First-principles data

orthorhombic La₃Pd₄Zn₄ [#71], (114) facet by DFT (r2SCAN) -> work function 3.33 eV
hexagonal SrAcAl [#194], (11-24) facet by DFT (r2SCAN) -> work function 2.76 eV
Ta5Ga3 [I4/mcm], (111) surface by DFT (r2SCAN) -> work function 4.41 eV
monoclinic Hf₂GaSi [#11], (10-1) facet by DFT (r2SCAN) -> work function 4.71 eV
sigma-phase Nb₂Ir, (310) facet by r²SCAN+rVV10 -> work function 4.38 eV
tetragonal Fe₂ReAl [#123], (102) facet by DFT (r2SCAN) -> work function 4.81 eV
orthorhombic Mn₅Co₆Ga [#71], (123) facet by DFT (r2SCAN) -> work function 4.43 eV
Sc3Pd2Hg3 [P-62m], (10-10) surface by DFT (r2SCAN) -> work function 4.08 eV